Computed values

| formula | system | functional | remark | result |
|---|---|---|---|---|
| TiO2(101) (anatase, clean surface) | C atom (bonded to H and 2 C; one of 4 alike) of intact adsorbed benzotriazole, coverage 0.86 per nm² | r2SCAN+rVV10 | - | length of the C–H bond 1.08 angstrom; shortest C–C bond 1.38 angstrom; maximum bond distance r_max(C–C) 1.40 angstrom; height along the surface normal, measured from the adsorbate-free slab's topmost heavy atom 4.4 angstrom |
| hydroxylated rutile SnO2(110), 4.7 OH_t and 4.7 OH_b per nm² | C atom (in C2H5O; bonded to 3 H and C) of the adsorbed product of the step OH* + EtOH → OEt* + H2O, coverage 0.78 per nm² | r2SCAN+rVV10 | the product may have lower forms | length of the C–H bond 1.09 angstrom; C–C bond length 1.51 angstrom; height along the surface normal, measured from the adsorbate-free slab's topmost heavy atom 1.8 angstrom |
| bare Ta(110) surface | C atom (in C2H5; bonded to 2 H and C, and to 3 Ta of the surface) of reacted ZnEt2 (split into C2H5Zn (on Ta) and C2H5 (on Ta)), coverage 0.81 per nm² | r2SCAN+rVV10 | other products may be lower | length of the C–H bond 1.13 angstrom; C–C bond length 1.53 angstrom; minimum C–Ta bond distance to the substrate 2.33 angstrom; d_max(C–Ta_surf) 2.47 angstrom; height along the surface normal, measured from the adsorbate-free slab's topmost heavy atom 1.7 angstrom |
| Ru(0001), with a quarter layer of O in hcp hollows (2×2) | C atom (in C13H17HfO; bonded to H, 2 C and Hf; one of 8 alike) of reacted Hf(MeCp)2Me(OMe) (split into C13H17HfO (on O) and CH3 (on Ru)), coverage 0.57 per nm² | r2SCAN+rVV10 | other products may be lower | length of the C–H bond 1.08 angstrom; shortest C–C bond 1.41 angstrom; maximum bond distance r_max(C–C) 1.43 angstrom; length of the C–Hf bond 2.51 angstrom; height along the surface normal, measured from the adsorbate-free slab's topmost heavy atom 4.0 angstrom |
| amorphous Al2O3 with 7.2 OH per nm² | C atom (bonded to H, O and 2 C; one of 4 alike) of intact adsorbed Hf(OiPr)4, coverage 0.45 per nm² | r2SCAN+rVV10 | one small patch, and a learned potential made the glass; the surface is metastable, as it has a lower form | length of the C–H bond 1.10 angstrom; length of the C–O bond 1.41 angstrom; C–C bond length 1.52 angstrom; height along the surface normal, measured from the adsorbate-free slab's topmost heavy atom 0.6 angstrom |
| amorphous HfO2 with 6.7 OH per nm² | C atom (in a molecule with no bond to the surface; bonded to 3 H and C; one of 2 alike) of intact adsorbed Ru(EtCp)2, coverage 0.84 per nm² | r2SCAN+rVV10 | one small patch, and a learned potential made the glass | length of the C–H bond 1.09 angstrom; C–C bond length 1.52 angstrom; height along the surface normal, measured from the adsorbate-free slab's topmost heavy atom 0.6 angstrom |
| Si0.5Ge0.5(100) slab with one Si-bound OH and one Ge-bound H per dimer, alternating between the two sides of the row | C atom (in C5H13AlO; bonded to H, O and 2 C) of reacted AlMe2(OiPr) (turned into C5H14AlO2 (with OH from the slab, on Si)), coverage 0.82 per nm² | r2SCAN+rVV10 | one random arrangement of the alloy; other products may be lower | length of the C–H bond 1.09 angstrom; length of the C–O bond 1.50 angstrom; C–C bond length 1.51 angstrom; height along the surface normal, measured from the adsorbate-free slab's topmost heavy atom 0.7 angstrom |
| amorphous InGaZnO4 bearing 6.9 OH groups per square nanometer | C atom (in a molecule with no bond to the surface; bonded to 3 H and C; one of 4 alike) of intact adsorbed SiH3(NiPr2), coverage 0.86 per nm² | r2SCAN+rVV10 | one small patch, and a learned potential made the glass; the surface is metastable, as it has a lower form | length of the C–H bond 1.09 angstrom; C–C bond length 1.52 angstrom; height along the surface normal, measured from the adsorbate-free slab's topmost heavy atom 2.1 angstrom |
| bare Ni(111) surface | C atom (in C2H5Zn; bonded to 2 H, C and Zn) of the adsorbed product of the step ZnEt2 → ZnEt* + Et*, coverage 1.20 per nm² | r2SCAN+rVV10 | the product may have lower forms | length of the C–H bond 1.09 angstrom; C–C bond length 1.53 angstrom; length of the C–Zn bond 1.96 angstrom; height along the surface normal, measured from the adsorbate-free slab's topmost heavy atom 3.9 angstrom |
| α-cristobalite SiO2(101) with 4.9 NH2 per nm² | C atom (in C4H10AlO; bonded to 3 H and C; one of 2 alike) of the adsorbed product of the step N-H* + AlMe2(OiPr) → N-AlMe(OiPr)* + CH4, coverage 0.61 per nm² | r2SCAN+rVV10 | one of several forms of this termination; the surface is metastable, as it has a lower form; the product may have lower forms | length of the C–H bond 1.09 angstrom; C–C bond length 1.52 angstrom; height along the surface normal, measured from the adsorbate-free slab's topmost heavy atom 1.5 angstrom |
| clean β-Si3N4(0001) surface | C atom (bonded to 3 H and C; C-C 1.53 Å) of intact adsorbed Ru(EtCp)2, coverage 0.67 per nm² | r2SCAN+rVV10 | the surface is metastable, as it has a lower form; partly dissociated, with a bond stretched by over 18% | length of the C–H bond 1.09 angstrom; height along the surface normal, measured from the adsorbate-free slab's topmost heavy atom 3.0 angstrom |
| (111) face of TiN with NH filling all positions of the missing next nitrogen layer | C atom (in C9H21O3Ti; bonded to 3 H and C; one of 6 alike) of the adsorbed product of the step N-H* + Ti(OiPr)4 → N-Ti(OiPr)3* + iPrOH, coverage 1.08 per nm² | r2SCAN+rVV10 | an idealized termination; the product may have lower forms | length of the C–H bond 1.09 angstrom; C–C bond length 1.52 angstrom; height along the surface normal, measured from the adsorbate-free slab's topmost heavy atom 3.6 angstrom |
| bare CoSi2(111) slab whose topmost trilayer is Si–Co–Si | C atom (bonded to 3 H and N) of intact adsorbed HNEtMe, coverage 0.91 per nm² | r2SCAN+rVV10 | - | length of the C–H bond 1.09 angstrom; length of the C–N bond 1.49 angstrom; height along the surface normal, measured from the adsorbate-free slab's topmost heavy atom 2.6 angstrom |
| bare Ge(100), with buckled dimers (p(2×2)) | C atom (in C5H5; bonded to H and 2 C; C-C 1.36 to 1.45 Å; one of 2 alike) of the adsorbed product of the step MgCp2 → Mg(C5H5)* + C5H5*, coverage 0.78 per nm² | r2SCAN+rVV10 | the product may have lower forms | length of the C–H bond 1.08 angstrom; height along the surface normal, measured from the adsorbate-free slab's topmost heavy atom 1.1 angstrom |
| bare Mo(110) | C atom (bonded to H, 2 C and Ru; one of 5 alike) of intact adsorbed RuCp2, coverage 0.89 per nm² | r2SCAN+rVV10 | partly dissociated, with a bond stretched by over 18% | length of the C–H bond 1.08 angstrom; shortest C–C bond 1.41 angstrom; maximum bond distance r_max(C–C) 1.44 angstrom; length of the C–Ru bond 2.29 angstrom; height along the surface normal, measured from the adsorbate-free slab's topmost heavy atom 3.3 angstrom |